With rev-vdW-DF2 with HSE06 band edges, we obtain for a S-on-Se substitution in gamma-InSe (on the 3a site with 3 In neighbours at a mean 2.65 Å, with the pure elements as reservoirs) (remark: not checked against measurements) a formation energy for E_F in the middle of the band gap of -0.12 eV and a most stable charge state with the Fermi level at midgap of 0.00 e.

With HSE06, we obtain for interstitial C in InAl7N8 [Cm] (an ordered alloy, with the pure elements as reservoirs) (remark: a lower state may be missing; not checked against measurements) a formation energy for E_F in the middle of the band gap of 5.09 eV, a most stable charge state with the Fermi level at midgap of 1 e, a ΔE_f(q = +4) with the Fermi energy at the VBM of -0.31 eV, a ΔE_f(q = +2) with the Fermi energy at the VBM of 0.82 eV, a ΔE_f(q = +1) with the Fermi energy at the VBM of 2.82 eV and a ΔE_f(q = 0) with the Fermi energy at the VBM of 5.57 eV.

With rev-vdW-DF2 with HSE06 band edges, we obtain for a Nb-on-Zr substitution in tetragonal zirconium oxide ZrO2 [P4_2/nmc, tetragonal] (with the pure elements as reservoirs) (remark: not checked against measurements) a formation energy for E_F in the middle of the band gap of 1.98 eV and a most stable charge state with the Fermi level at midgap of 1 e.

Calculations on a Cl-on-F substitution in fluorite CaF2 (with the pure elements as reservoirs) with rev-vdW-DF2 with HSE06 band edges (remark: not checked against measurements) yield a formation energy for E_F in the middle of the band gap of 3.49 eV and a most stable charge state with the Fermi level at midgap of 0.00 e.

With HSE06, we obtain for a Re-on-Hf substitution in monoclinic HfO2 [P2_1/c, monoclinic] (with the pure elements as reservoirs) (remark: a hybrid suits this metal reservoir poorly; not checked against measurements) a formation energy for E_F in the middle of the band gap of 7.63 eV, a most stable charge state with the Fermi level at midgap of 1 e, a ΔE_f(q = +3) with the Fermi energy at the VBM of 1.75 eV, a ΔE_f(q = +2) with the Fermi energy at the VBM of 2.93 eV, a ΔE_f(q = +1) with the Fermi energy at the VBM of 4.79 eV and a ΔE_f(q = 0) with the Fermi energy at the VBM of 7.75 eV.

Calculations on an As interstitial defect in tetragonal TiPbO3 (with the pure elements as reservoirs) with r2SCAN with HSE06 band edges (remark: a lower state may be missing; not checked against measurements) yield a formation energy for E_F in the middle of the band gap of 3.20 eV and a most stable charge state with the Fermi level at midgap of 3 e.

Calculations on a N-on-As substitution in zinc-blende GaAs [F-43m, cubic] (with the pure elements as reservoirs) with r2SCAN with HSE06 band edges (remark: not checked against measurements) yield a formation energy for E_F in the middle of the band gap of 1.41 eV and a most stable charge state with the Fermi level at midgap of 0.00 e.

Calculations on an Au interstitial defect in wurtzite ZnO [P6_3mc, hexagonal] (with the pure elements as reservoirs) with r2SCAN with HSE06 band edges (remark: a lower state may be missing; not checked against measurements) yield a formation energy for E_F in the middle of the band gap of 3.26 eV and a most stable charge state with the Fermi level at midgap of 1 e.